Si₃H₈(ads) → SiH₃SiH₂SiH₂(ads) + H(ads) on NbSi₂(10-12) (Si termination, Br precoverage 6.5 nm⁻²), slab cell with a surface area of 1.53 nm² by optB88-vdW//rev-vdW-DF2 (remark: not checked against measurements; the surface itself rearranges; an adsorbed state may be short-lived) => surface reaction energy ΔE, each adsorbate in its own cell 0.01 eV
the reaction Co(tmeda)Cl2* + SiH3* → Co(tmeda)Cl* + SiH3Cl* on Co/Si-terminated CoSi2(110), tmeda: tetramethylethylenediamine by optB88-vdW//rev-vdW-DF2 (remark: this method puts whole depositions too far uphill) => surface reaction energy ΔE, each adsorbate in its own cell 0.21 eV
bond scission of adsorbed CH₃CHOH that gives CH₂CHOH* and H* on platinum (111) by optB88-vdW//rev-vdW-DF2 (remark: not checked against measurements) => surface reaction energy ΔE, each adsorbate in its own cell -0.05 eV
carbon-depositing step CNH* → NH* + C* on mixed aluminum/ruthenium-terminated RuAl(110) by rev-vdW-DF2 (remark: not checked against measurements) => surface reaction energy ΔE, each adsorbate in its own cell -0.60 eV